First-principles data

compound, space group, system, theory, remark, result
hfac adsorbed on Ir(211), -, hfac: hexafluoroacetylacetonate, rev-vdW-DF2, -, net Bader charge of the adsorbate -0.77 e; adsorption-induced work function shift Δφ for a surface area of 1.82 nm² per adsorbate 0.15 eV; wavenumber of the stiffest harmonic adsorbate mode 3005 1/cm
hexagonal ZrB2, No. 191, "vacancy-assisted ruthenium migration, substitutional on the Zr site, paired with a Zr vacancy, chemical potentials limited by the elemental phases or spontaneous vacancy formation, competing compounds neglected", r2SCAN, this method missed its lab check; may not be converged with the cell's size; an upper bound; diffusion in real samples may be far faster, Zr-rich activation energy for diffusion via equilibrium vacancies 9.59 eV; B-rich activation energy for diffusion via equilibrium vacancies 6.39 eV